Calculated properties

Within GGA-PBEsol, pseudomorphic Zn on Ag(111) (remark: the same calculation in r2SCAN+rVV10 missed its lab check on wetting) is found to have a per-atom energy of deposited monolayer 1 relative to the unstrained bulk metal (negative if the film wets the substrate) of -0.01 eV, a ΔE per atom for adding monolayer 2 from unstrained bulk metal of -0.03 eV, a ΔE per atom for adding monolayer 3 from unstrained bulk metal of -0.01 eV, a first-monolayer wetting energy per unit area relative to the bulk metal (negative = wetting) of -0.02 J/m^2, a first-layer binding energy per atom with respect to isolated gas-phase atoms (positive if bound) of 1.59 eV and a burial energy per atom of the first monolayer, below the substrate's top layer of -0.08 eV. a pseudomorphic Ir film on the bare Ti-terminated TiN(111) surface was studied in rev-vdW-DF2 (remark: the same calculation in r2SCAN+rVV10 missed its lab check on wetting; the slab's magnetism may be an artefact), where its per-atom energy of deposited monolayer 1 relative to the unstrained bulk metal (negative if the film wets the substrate) equals -0.80 eV, its ΔE per atom for adding monolayer 2 from unstrained bulk metal equals 1.07 eV, its ΔE per atom for adding monolayer 3 from unstrained bulk metal equals 0.33 eV, its first-monolayer wetting energy per unit area relative to the bulk metal (negative = wetting) equals -1.67 J/m^2 and its first-layer binding energy per atom with respect to isolated gas-phase atoms (positive if bound) equals 8.51 eV. Within rev-vdW-DF2, pseudomorphic Al/Ir(100) (remark: the same calculation in r2SCAN+rVV10 missed its lab check on wetting) is found to have a per-atom energy of deposited monolayer 1 relative to the unstrained bulk metal (negative if the film wets the substrate) of -1.38 eV, a ΔE per atom for adding monolayer 2 from unstrained bulk metal of -0.23 eV, a ΔE per atom for adding monolayer 3 from unstrained bulk metal of -0.01 eV, a first-monolayer wetting energy per unit area relative to the bulk metal (negative = wetting) of -2.97 J/m^2, a first-layer binding energy per atom with respect to isolated gas-phase atoms (positive if bound) of 4.73 eV and a burial energy per atom of the first monolayer, below the substrate's top layer of -0.13 eV. Within rev-vdW-DF2, pseudomorphic Os/Hf(0001) (remark: the same calculation in r2SCAN+rVV10 missed its lab check on wetting) is found to have a per-atom energy of deposited monolayer 1 relative to the unstrained bulk metal (negative if the film wets the substrate) of 0.64 eV, a ΔE per atom for adding monolayer 2 from unstrained bulk metal of 1.76 eV, a ΔE per atom for adding monolayer 3 from unstrained bulk metal of 0.90 eV, a first-monolayer wetting energy per unit area relative to the bulk metal (negative = wetting) of 1.17 J/m^2, a first-layer binding energy per atom with respect to isolated gas-phase atoms (positive if bound) of 8.07 eV and a burial energy per atom of the first monolayer, below the substrate's top layer of -0.61 eV. pseudomorphic Ru/Ir(100) was studied in r2SCAN+rVV10 (remark: this method missed its lab check on wetting), where its per-atom energy of deposited monolayer 1 relative to the unstrained bulk metal (negative if the film wets the substrate) equals 0.16 eV, its ΔE per atom for adding monolayer 2 from unstrained bulk metal equals 0.03 eV, its ΔE per atom for adding monolayer 3 from unstrained bulk metal equals 0.14 eV, its first-monolayer wetting energy per unit area relative to the bulk metal (negative = wetting) equals 0.36 J/m^2, its first-layer binding energy per atom with respect to isolated gas-phase atoms (positive if bound) equals 6.51 eV and its burial energy per atom of the first monolayer, below the substrate's top layer equals -0.31 eV. pseudomorphic Ni/Mo(110) was studied in rev-vdW-DF2 (remark: the same calculation in r2SCAN+rVV10 missed its lab check on wetting), where its per-atom energy of deposited monolayer 1 relative to the unstrained bulk metal (negative if the film wets the substrate) equals -0.29 eV, its ΔE per atom for adding monolayer 2 from unstrained bulk metal equals 0.44 eV, its ΔE per atom for adding monolayer 3 from unstrained bulk metal equals 0.29 eV, its first-monolayer wetting energy per unit area relative to the bulk metal (negative = wetting) equals -0.67 J/m^2 and its burial energy per atom of the first monolayer, below the substrate's top layer equals 0.68 eV. Within RPBE, pseudomorphic Cu/Re(0001) (remark: the same calculation in r2SCAN+rVV10 missed its lab check on wetting) is found to have a per-atom energy of deposited monolayer 1 relative to the unstrained bulk metal (negative if the film wets the substrate) of -0.17 eV, a ΔE per atom for adding monolayer 2 from unstrained bulk metal of -0.03 eV, a ΔE per atom for adding monolayer 3 from unstrained bulk metal of 0.07 eV, a first-monolayer wetting energy per unit area relative to the bulk metal (negative = wetting) of -0.42 J/m^2, a first-layer binding energy per atom with respect to isolated gas-phase atoms (positive if bound) of 3.21 eV and a burial energy per atom of the first monolayer, below the substrate's top layer of 1.12 eV. pseudomorphic W/Pd(111) was studied in rev-vdW-DF2 (remark: the same calculation in r2SCAN+rVV10 missed its lab check on wetting), where its per-atom energy of deposited monolayer 1 relative to the unstrained bulk metal (negative if the film wets the substrate) equals 0.69 eV, its ΔE per atom for adding monolayer 2 from unstrained bulk metal equals 0.27 eV, its ΔE per atom for adding monolayer 3 from unstrained bulk metal equals 0.39 eV, its first-monolayer wetting energy per unit area relative to the bulk metal (negative = wetting) equals 1.65 J/m^2, its first-layer binding energy per atom with respect to isolated gas-phase atoms (positive if bound) equals 8.05 eV and its burial energy per atom of the first monolayer, below the substrate's top layer equals -0.92 eV. Within r2SCAN+rVV10, pseudomorphic Cu on Ag(100) (remark: this method missed its lab check on wetting) is found to have a per-atom energy of deposited monolayer 1 relative to the unstrained bulk metal (negative if the film wets the substrate) of 0.57 eV, a ΔE per atom for adding monolayer 2 from unstrained bulk metal of 0.04 eV, a ΔE per atom for adding monolayer 3 from unstrained bulk metal of 0.07 eV, a first-monolayer wetting energy per unit area relative to the bulk metal (negative = wetting) of 1.10 J/m^2, a first-layer binding energy per atom with respect to isolated gas-phase atoms (positive if bound) of 3.57 eV and a burial energy per atom of the first monolayer, below the substrate's top layer of -0.33 eV. Within RPBE, an epitaxial Mo film lattice-matched in plane to the bare ZrN(100) substrate (remark: the same calculation in r2SCAN+rVV10 missed its lab check on wetting) is found to have a per-atom energy of deposited monolayer 1 relative to the unstrained bulk metal (negative if the film wets the substrate) of 2.06 eV, a ΔE per atom for adding monolayer 2 from unstrained bulk metal of -0.92 eV, a ΔE per atom for adding monolayer 3 from unstrained bulk metal of 0.37 eV, a first-monolayer wetting energy per unit area relative to the bulk metal (negative = wetting) of 3.15 J/m^2 and a first-layer binding energy per atom with respect to isolated gas-phase atoms (positive if bound) of 3.59 eV. a molybdenum film strained to the in-plane lattice constant of monolayer WS2 was studied in GGA-PBEsol (remark: the same calculation in r2SCAN+rVV10 missed its lab check on wetting), where its per-atom energy of deposited monolayer 1 relative to the unstrained bulk metal (negative if the film wets the substrate) equals 2.64 eV, its ΔE per atom for adding monolayer 2 from unstrained bulk metal equals -0.06 eV, its ΔE per atom for adding monolayer 3 from unstrained bulk metal equals 0.62 eV, its first-monolayer wetting energy per unit area relative to the bulk metal (negative = wetting) equals 4.94 J/m^2 and its first-layer binding energy per atom with respect to isolated gas-phase atoms (positive if bound) equals 4.48 eV. Within RPBE, pseudomorphic V/W(110) (remark: the same calculation in r2SCAN+rVV10 missed its lab check on wetting) is found to have a per-atom energy of deposited monolayer 1 relative to the unstrained bulk metal (negative if the film wets the substrate) of -0.33 eV, a ΔE per atom for adding monolayer 2 from unstrained bulk metal of -0.09 eV, a ΔE per atom for adding monolayer 3 from unstrained bulk metal of 0.00 eV, a first-monolayer wetting energy per unit area relative to the bulk metal (negative = wetting) of -0.74 J/m^2, a first-layer binding energy per atom with respect to isolated gas-phase atoms (positive if bound) of 5.17 eV and a burial energy per atom of the first monolayer, below the substrate's top layer of 0.04 eV.